formula & symmetry & system & theory & remark & mean atomic volume [A^3/atom] \\
\hline
Zr$_2$SiAsTe$_2$ & P$\bar{4}$m2 & ε$_{biax}$ = +2.25% in the (001) plane & DFT-LDA & doubtful: it relaxed to a cell whose proportions differ from the given one's by over 8% & 20.5 \\
Ir$_2$CuAl intermetallic & Fm$\bar{3}$m & - & DFT-LDA & - & 12.8 \\